{"formula": "InNbO4", "sg": "C2/m", "xc": "DD-RSH-CAM with spin-orbit coupling", "calculated DD-RSH-CAM minimum direct gap minus fundamental gap [eV]": 0.33}
{"formula": "WO3", "sg": "P21/c", "xc": "DD-RSH-CAM with spin-orbit coupling", "calculated DD-RSH-CAM minimum direct gap minus fundamental gap [eV]": 0.00}
{"formula": "In2TeSe", "sg": "R3m", "xc": "DD-RSH-CAM with spin-orbit coupling", "calculated DD-RSH-CAM minimum direct gap minus fundamental gap [eV]": 0.00}
{"formula": "RbClO4", "sg": "Pnma", "xc": "DD-RSH-CAM with spin-orbit coupling", "calculated DD-RSH-CAM minimum direct gap minus fundamental gap [eV]": 0.02}
{"formula": "Mg3MoN4", "sg": "Pmn21", "xc": "DD-RSH-CAM with spin-orbit coupling", "calculated DD-RSH-CAM minimum direct gap minus fundamental gap [eV]": 0.06}
{"formula": "Sc2O3", "sg": "R-3c", "xc": "DD-RSH-CAM", "calculated DD-RSH-CAM minimum direct gap minus fundamental gap [eV]": 0.17}
{"formula": "chalcopyrite AgAlS2", "sg": "I-42d", "xc": "DD-RSH-CAM with spin-orbit coupling", "calculated DD-RSH-CAM minimum direct gap minus fundamental gap [eV]": 0.02}
{"formula": "Sr3As4", "sg": "Fdd2", "xc": "DD-RSH-CAM with spin-orbit coupling", "calculated DD-RSH-CAM minimum direct gap minus fundamental gap [eV]": 0.25}
{"formula": "Ba2SrO3", "sg": "Immm", "xc": "DD-RSH-CAM with spin-orbit coupling", "calculated DD-RSH-CAM minimum direct gap minus fundamental gap [eV]": 0.00}
{"formula": "Mg2CdZn2Te5", "sg": "I-4m2", "xc": "DD-RSH-CAM with spin-orbit coupling", "calculated DD-RSH-CAM minimum direct gap minus fundamental gap [eV]": 0.00}
{"formula": "GaSiO3", "sg": "P-31m", "xc": "DD-RSH-CAM with spin-orbit coupling", "calculated DD-RSH-CAM minimum direct gap minus fundamental gap [eV]": 0.00}
{"formula": "CaNb2O6", "sg": "Pbcn", "xc": "DD-RSH-CAM with spin-orbit coupling", "calculated DD-RSH-CAM minimum direct gap minus fundamental gap [eV]": 0.06}